monolayer α-In₂Se₃ (tetrahedral side up) atop monolayer α-In₂Se₃ (tetrahedral side down) in the AbBcA BaCcB arrangement, at -2% biaxial strain, sites lettered from the bottom, anions in capitals | optB86b-vdW (remark: not checked against measurements; a layer's own planes slip at some shifts, so it may keep its form only by symmetry; sensitive to the choice of valence shells) | interlayer gap Δz between the interfacial atomic planes: 2.986 Å
β-Si₃N₄, (Mg(Si)–Si(N)) defect complex, charge +1, Cs symmetry, atom: the defect's Si, with 3 N as neighbours | DFT (r2SCAN) | largest wavenumber from the one-atom partial Hessian (rest of the lattice frozen): 422 cm^-1 | second-highest vibrational wavenumber from the single-atom partial Hessian (all other atoms frozen): 380 cm^-1 | lowest principal Einstein frequency of the atom with the rest of the lattice held fixed: 255 cm^-1